## amorphous indium zinc oxide with an atomic In:Zn ratio of 1:3, Zn atom (neighbours O at 1.89, 1.93, 1.96 and 2.06 Å; nearest metal Zn at 2.68 Å; 2.51 Å from the defect) at interstitial H (charge +1; as a hydroxyl; nearest metals Zn at 2.3 Å, Zn at 2.5 Å, Zn at 2.5 Å, Zn at 2.5 Å and In at 2.6 Å)
r²SCAN results
remark: such values missed their lab check; a learned potential made the glass
QCC C_Q for Zn-67: 29.9 MHz
EFG asymmetry parameter η: 0.58

## amorphous gallium zinc oxide with an atomic Ga:Zn ratio of 1:1, Zn atom (bonded to 5 O; 3.70 Å from the defect) at an O vacancy with one H 2.2 Å away (charge -1; as H on metal; the missing O was bonded to 1 Ga and 3 Zn; the metals nearest to the vacant site are Ga at 1.5 Å, Zn at 1.7 Å, Zn at 1.8 Å, Zn at 2.0 Å and Ga at 3.3 Å)
LAK on r2SCAN geometries results
remark: such values missed their lab check; a learned potential made the glass; metals trap two of the electrons
QCC C_Q for Zn-67: -18.5 MHz

## amorphous In-Ga-Zn oxide (In:Ga:Zn = 1:1:2), Zn atom (bonded to 4 O; 3.81 Å from the defect) at an O vacancy (charge +2; the missing O was bonded to 1 Ga and 3 Zn; nearest metals Zn at 1.7 Å, Zn at 2.4 Å, Ga at 2.4 Å, Zn at 3.0 Å and Ga at 3.3 Å)
r²SCAN results
remark: such values missed their lab check; a learned potential made the glass; includes a lasting rearrangement of the glass
QCC C_Q for Zn-67: -13.5 MHz
EFG asymmetry parameter η: 0.24

## non-crystalline In–Ga–Zn oxide with [In]:[Ga]:[Zn] = 2:3:1, Zn atom (bonded to 4 O; 3.89 Å from the defect) at an O vacancy (charge +2; the missing O was bonded to 1 In and 2 Ga; nearest metals Ga at 2.0 Å, In at 2.0 Å, Ga at 3.0 Å, Ga at 3.1 Å and Ga at 3.5 Å)
HSE06 on r2SCAN geometries results
remark: such values missed their lab check; a learned potential made the glass
QCC C_Q for Zn-67: 24.9 MHz

## amorphous gallium zinc oxide with an atomic Ga:Zn ratio of 1:2, Zn atom (bonded to 4 O; 3.75 Å from the defect) at an O vacancy (charge 0; the missing O was bonded to 2 Ga and 1 Zn; nearest metals Zn at 1.5 Å, Ga at 1.9 Å, Ga at 2.4 Å, Zn at 3.2 Å and Zn at 3.4 Å)
r²SCAN results
remark: such values missed their lab check; a learned potential made the glass
QCC C_Q for Zn-67: 31.9 MHz
EFG asymmetry parameter η: 0.53

## amorphous Ga-Zn oxide (Ga:Zn = 1:5), Zn atom (bonded to 4 O; 3.99 Å from the defect) at an O vacancy holding one H (charge -1; as H on metal; the missing O was bonded to 4 Zn; nearest metals Zn at 1.6 Å, Zn at 1.8 Å, Zn at 2.1 Å, Zn at 2.3 Å and Zn at 3.1 Å)
LAK on r2SCAN geometries results
remark: such values missed their lab check; a learned potential made the glass; it may ionize in a larger cell; metals trap two of the electrons, and in HSE06 such forms are almost never as stable as charge +1
QCC C_Q for Zn-67: -21.1 MHz

## amorphous indium zinc oxide with an atomic In:Zn ratio of 1:1, Zn atom (bonded to 4 O; 2.69 Å from the defect) at an O vacancy (charge +2; the missing O was bonded to 2 In and 2 Zn; nearest metals In at 2.4 Å, In at 2.7 Å, Zn at 2.7 Å, Zn at 2.7 Å and Zn at 2.7 Å)
HSE06 on r2SCAN geometries results
remark: such values missed their lab check; a learned potential made the glass
QCC C_Q for Zn-67: 24.9 MHz

## amorphous In-Ga-Zn oxide (In:Ga:Zn = 1:3:6), Zn atom (bonded to 3 O; to 4 O without the defect; 1.55 Å from the defect) at an O vacancy with one H 3.6 Å away (charge -1; as H on metal; the missing O was bonded to 4 Zn; the metals nearest to the vacant site are Zn at 1.6 Å, In at 1.6 Å, Zn at 1.9 Å, Zn at 3.3 Å and Zn at 3.5 Å)
HSE06 on r2SCAN geometries results
remark: such values missed their lab check; a learned potential made the glass; metals trap two of the electrons, and in HSE06 such forms are almost never as stable as charge +1
QCC C_Q for Zn-67: -26.2 MHz

## non-crystalline In–Ga–Zn oxide with [In]:[Ga]:[Zn] = 2:1:3, Zn atom (bonded to 5 O at 1.97 to 2.33 Å), defect-free quenched configuration #7
LAK on r2SCAN geometries results
remark: such values missed their lab check; a learned potential made the glass
QCC C_Q for Zn-67: 6.4 MHz

## amorphous In-Zn oxide (In:Zn = 1:2), Zn atom (bonded to 4 O; 3.52 Å from the defect) at an O vacancy holding one H (charge -1; as H on metal; the missing O was bonded to 2 In and 2 Zn; nearest metals In at 1.9 Å, Zn at 2.1 Å, Zn at 2.1 Å, In at 2.2 Å and Zn at 3.5 Å)
LAK on r2SCAN geometries results
remark: such values missed their lab check; a learned potential made the glass; it may ionize in a larger cell; metals trap two of the electrons, and in HSE06 such forms are almost never as stable as charge +1; the sign means little, as η is near 1
QCC C_Q for Zn-67: 19.9 MHz

## amorphous gallium zinc oxide with an atomic Ga:Zn ratio of 2:1, Zn atom (bonded to 4 O; 3.83 Å from the defect) at interstitial H (charge -1; as H on metal; nearest metals Zn at 1.7 Å, Ga at 1.7 Å, Ga at 2.8 Å, Ga at 3.0 Å and Ga at 3.4 Å)
r²SCAN results
remark: such values missed their lab check; a learned potential made the glass; usually not the lowest form at this charge
QCC C_Q for Zn-67: 15.3 MHz
EFG asymmetry parameter η: 0.87

## amorphous InGaZnO4 (cooled at 3 K/ps), Zn atom (bonded to 4 O; 2.87 Å from the defect) at an O vacancy (charge +2; the missing O was bonded to 1 Ga and 2 Zn; nearest metals Zn at 2.1 Å, Ga at 2.1 Å, Zn at 2.9 Å, In at 2.9 Å and Ga at 3.1 Å)
LAK on r2SCAN geometries results
remark: such values missed their lab check; a learned potential made the glass; includes a lasting rearrangement of the glass
QCC C_Q for Zn-67: 33.3 MHz

## amorphous In-Zn oxide (In:Zn = 1:5), Zn atom (bonded to 4 O at 1.92 to 1.98 Å), defect-free, quenched sample 4
r2SCAN with semicore states results
remark: such values missed their lab check; a learned potential made the glass; the sign means little, as η is near 1
QCC C_Q for Zn-67: 19.9 MHz

## amorphous gallium zinc oxide with an atomic Ga:Zn ratio of 5:1, Zn atom (with a share of the trapped electrons; neighbours O at 1.91, 1.99 and 2.16 Å; nearest metal Ga at 2.34 Å; 2.56 Å from the defect) at interstitial H (charge -1; as a hydroxyl; nearest metals Zn at 2.5 Å, Ga at 2.5 Å, Zn at 2.6 Å, Ga at 2.8 Å and Ga at 3.0 Å)
HSE06 on r2SCAN geometries results
remark: such values missed their lab check; a learned potential made the glass; metals trap two of the electrons; the sign means little, as η is near 1
QCC C_Q for Zn-67: -29.1 MHz
EFG asymmetry parameter η: 0.89

## non-crystalline In–Ga–Zn oxide with [In]:[Ga]:[Zn] = 3:2:1, Zn atom (neighbours O at 1.92, 1.92, 2.03 and 2.23 Å; nearest metal In at 3.08 Å; 2.61 Å from the defect) at an O vacancy (charge +2; the missing O was bonded to 1 In, 1 Ga and 2 Zn; nearest metals In at 2.2 Å, Zn at 2.3 Å, Ga at 2.5 Å, Zn at 2.6 Å and In at 3.6 Å)
LAK on r2SCAN geometries results
remark: such values missed their lab check; a learned potential made the glass; includes a lasting rearrangement of the glass
QCC C_Q for Zn-67: 43.7 MHz
EFG asymmetry parameter η: 0.69

## non-crystalline In–Ga–Zn oxide with [In]:[Ga]:[Zn] = 5:1:6, Zn atom (bonded to 4 O; 3.75 Å from the defect) at an O vacancy with one H 2.7 Å away (charge -1; as H on metal; the missing O was bonded to 2 In and 2 Zn; the metals nearest to the vacant site are In at 1.7 Å, Zn at 1.9 Å, In at 2.0 Å, Zn at 2.7 Å and Ga at 3.6 Å)
HSE06 on r2SCAN geometries results
remark: such values missed their lab check; a learned potential made the glass; it may ionize in a larger cell; metals trap two of the electrons, and in HSE06 such forms are almost never as stable as charge +1
QCC C_Q for Zn-67: 17.3 MHz